In2CuS2Se2 [C2], Br_Se, substituted fraction x = 1/10; DFT-r2SCAN; DOS near EF (about ±0.4 eV): 0.610 states/eV per atom
Ni3TiGe2 [P63/mmc], Mn_Ti, substituted fraction x = 1/6; DFT-HSE06; DOS near EF (about ±0.4 eV): 0.296 states/eV per atom; spin polarization around the Fermi energy: 9.35 %; total spin moment per cell: 16.84 Bohr magnetons; maximum atom-resolved spin moment: 4.253 Bohr magnetons
Ti2Al4C5 [R-3m]; DFT-r2SCAN; DOS near EF (about ±0.4 eV): 0.170 states/eV per atom
phi-Al10Mn3, Co_Al (12-fold site), substituted fraction x = 1/20; DFT-HSE06; DOS near EF (about ±0.4 eV): 0.341 states/eV per atom; spin polarization around the Fermi energy: -1.82 %; total spin moment per cell: 20.17 Bohr magnetons; maximum atom-resolved spin moment: 3.494 Bohr magnetons
CuLaO3 [Imma], Zn_Cu, substituted fraction x = 1/8; DFT-PBEsol; DOS near EF (about ±0.4 eV): 0.257 states/eV per atom
AuMg2Sr [Cmcm]; DFT-PBEsol; DOS near EF (about ±0.4 eV): 0.537 states/eV per atom
AlHf3N [Cmcm], Ca_Hf (14-fold site), doped with 5.56% calcium; HSE12s; DOS near EF (about ±0.4 eV): 0.402 states/eV per atom
Rh2NiGa3 [P4/mmm]; DFT-r2SCAN; DOS near EF (about ±0.4 eV): 0.430 states/eV per atom